First-principles data

Within r2SCAN+rVV10, the ligand transfer F* + Hacac → acac* + HF, which hands acac to a top Si atom (originally bonded to 3 O and 1 F) on amorphous SiO2 with 4.1 F/nm² (1.45 nm² surface cell) (remark: one patch of a glass that a learned potential made) is found to have a zero-point energy contribution to the activation energy from the adsorbed state of -0.05 eV, a zero-point correction to the apparent activation barrier, measured from the separated reactants of -0.02 eV, a ZPE correction to E_ads before reaction of 0.02 eV and a change in zero-point energy from the separated reactants to the separated products of -0.04 eV.

Within r2SCAN+rVV10, the reaction PH3(g) → PH2* + H* (dissociative adsorption) at the two atoms of one dimer (bare Ge and bare Ge) on clean Ge(001)-2×1, strained by −3.0% in its plane (2.41 nm² cell) is found to have a ZPE contribution to the surface reaction barrier E_a, referenced to the adsorbed reactant of -0.11 eV, a ΔZPE of the transition state relative to the separated reactants of -0.02 eV, a ZPE(adsorbed state before reaction) − ZPE(separated reactants) of 0.08 eV and a ZPE contribution to the overall reaction energy, from the separated reactants to the product of 0.04 eV.

The reaction H* + H* → H2(g) (recombinative desorption) at neighbouring atoms of two dimers in one row (Si-H and Ge-H) on H-covered pseudomorphic Si0.5Ge0.5(001)-2×1 with the in-plane lattice of Si, film strain −2.0% (2.36 nm² surface cell) was studied in r2SCAN+rVV10 (remark: one random arrangement of the alloy), where its change in activation barrier due to zero-point energy equals -0.08 eV and its zero-point energy correction to the reaction energy to the separated products equals -0.15 eV.

Within r2SCAN+rVV10, the reaction GeCl2(g) → GeCl2* (addition to dangling bonds; the Ge atom bridges the two sites) at the two atoms of one dimer (bare Si and bare Si) on otherwise H-covered Si(001)-2×1 (2.36 nm² cell) is found to have a ZPE contribution to the surface reaction barrier E_a, referenced to the adsorbed reactant of -0.02 eV, a ΔZPE of the transition state relative to the separated reactants of 0.02 eV and a ZPE contribution to the overall reaction energy, from the separated reactants to the product of 0.05 eV.

Within r2SCAN+rVV10, the reaction In(CH3)3(g) + NH2* → NH(In(CH3)2)* + CH4(g) (exchange with a surface group; the two bonds swap partners) at a surface Al atom on otherwise clean AlN(10-10) surface (H* on an N next to the site, 1.23 nm² cell) (remark: the reference surface relaxed to a lower form; the surface rearranged as it relaxed) is found to have a ZPE contribution to the surface reaction barrier E_a, referenced to the adsorbed reactant of -0.16 eV, a ΔZPE of the transition state relative to the separated reactants of -0.09 eV and a ZPE(adsorbed state before reaction) − ZPE(separated reactants) of 0.06 eV.

The etch step *IrCl3 + *Cl → IrCl4(g) (the Ir is an adatom, and takes Cl from the terrace) on Ir(111) with 1.0 Cl/nm² on the terrace (1.02 nm² surface cell) was studied in r2SCAN+rVV10, where its change in zero-point energy from initial state to transition state equals -0.01 eV.

The reaction N-GaMe2* + NH3 → N-GaMe(NH2)* + CH4 (co-reactant's ligand exchange; following N-H* + GaMe3 → N-GaMe2* + CH4; the grafted Ga is bonded to one N and one NH2 of the surface) on (0001) surface of β-Si3N4 covered by 6.0 NH2 and 6.0 NH per nm² (1.50 nm² surface cell) was studied in r2SCAN+rVV10, where its ZPE contribution to the surface reaction barrier E_a, referenced to the adsorbed reactant equals -0.18 eV, its ΔZPE of the transition state relative to the separated reactants equals -0.10 eV, its ZPE(adsorbed state before reaction) − ZPE(separated reactants) equals 0.08 eV and its zero-point correction to ΔE_rxn, from the separated reactants to the separated products equals 0.00 eV.

Within r2SCAN+rVV10, the reaction BCl3 → BCl2* + Cl* (dissociative adsorption) on bare Mo(110) (1.12 nm² cell) is found to have a ZPE contribution to the surface reaction barrier E_a, referenced to the adsorbed reactant of -0.02 eV, a ΔZPE of the transition state relative to the separated reactants of -0.03 eV, a ZPE(adsorbed state before reaction) − ZPE(separated reactants) of -0.01 eV and a ZPE contribution to the overall reaction energy, from the separated reactants to the product of -0.03 eV.

The reaction O-H* + HfCl4 → O-HfCl3* + HCl (first ligand exchange) on hydroxylated β-Ga2O3(010), with 5.8 terminal OH and 5.8 bridging OH per nm² (1.37 nm² cell) was studied in r2SCAN+rVV10, where its ZPE contribution to the surface reaction barrier E_a, referenced to the adsorbed reactant equals -0.11 eV, its ΔZPE of the transition state relative to the separated reactants equals -0.09 eV, its ZPE(adsorbed state before reaction) − ZPE(separated reactants) equals 0.02 eV and its zero-point correction to ΔE_rxn, from the separated reactants to the separated products equals -0.12 eV.

The etch step *CuI + *I → CuI2(g) (the Cu is an adatom, and takes I from the terrace) on Cu(100) with 3.9 I/nm² on the terrace (1.01 nm² surface cell) was studied in r2SCAN+rVV10, where its change in zero-point energy from initial state to transition state equals 0.00 eV.

The etch step *RuF + *F → RuF2(g) (the Ru is an adatom, and takes F from the terrace) on Ru(0001) with 4.0 F/nm² on the terrace (1.01 nm² surface cell) was studied in r2SCAN+rVV10, where its change in zero-point energy from initial state to transition state equals -0.01 eV.

Within r2SCAN+rVV10, the reaction N2(g) → N2* (addition to dangling bonds; one N atom bonds to each site) at an atom of a step's edge and a top atom bonded to it (bare Si and bare C) on otherwise H-covered 4H-SiC(000-1) with bilayer steps (2.62 nm² cell) is found to have a ZPE contribution to the surface reaction barrier E_a, referenced to the adsorbed reactant of 0.04 eV, a ΔZPE of the transition state relative to the separated reactants of 0.06 eV, a ZPE(adsorbed state before reaction) − ZPE(separated reactants) of 0.02 eV and a ZPE contribution to the overall reaction energy, from the separated reactants to the product of 0.09 eV.

Within r2SCAN+rVV10, the reaction CH3* + H* → CH4(g) (recombinative desorption) at two bonded surface atoms (Ga-CH3 and N-H) on otherwise clean GaN(11-20) (1.14 nm² cell) is found to have a change in activation barrier due to zero-point energy of -0.14 eV and a zero-point energy correction to the reaction energy to the separated products of -0.07 eV.

The reaction Si2H6(g) → Si2H5* + H* (dissociative adsorption) at the two atoms of one dimer (bare Si and bare Si) on clean Si0.25Ge0.75(001)-2×1, strained to the lattice of Si (−3.0%) (2.36 nm² cell) was studied in r2SCAN+rVV10 (remark: one random arrangement of the alloy), where its ZPE contribution to the surface reaction barrier E_a, referenced to the adsorbed reactant equals -0.01 eV, its ΔZPE of the transition state relative to the separated reactants equals 0.01 eV, its ZPE(adsorbed state before reaction) − ZPE(separated reactants) equals 0.02 eV and its ZPE contribution to the overall reaction energy, from the separated reactants to the product equals 0.03 eV.

The reaction O-H* + Ru(EtCp)2 → O-Ru(EtCp)* + EtCpH (first ligand exchange) on hydroxylated monoclinic HfO2(-111) with 2.3 terminal and 2.3 bridging OH/nm² (1.31 nm² surface cell) was studied in r2SCAN+rVV10 (remark: the reference surface relaxed to a lower form), where its ZPE contribution to the surface reaction barrier E_a, referenced to the adsorbed reactant equals -0.05 eV, its ΔZPE of the transition state relative to the separated reactants equals -0.05 eV, its ZPE(adsorbed state before reaction) − ZPE(separated reactants) equals 0.01 eV and its zero-point correction to ΔE_rxn, from the separated reactants to the separated products equals -0.05 eV.